Calculated properties

Q: What does DFT-LDA give for the point defect $\mathrm{Si_{Ga}}$ in ordered YCu$_2$Ga$_{0.5}$Al$_{1.5}$ in #115 (substituted fraction x = 1/4) (remark: doubtful: it includes the strain energy of another functional's geometry)?
A: The energy of substitution is -0.23 eV.

Q: What does HSE06 hybrid DFT give for Zr substituting for Ca in CaRhGe3 in I4mm (1 in 5)?
A: The N(E) within ~0.4 eV of E$_F$ is 0.254 states/eV per atom.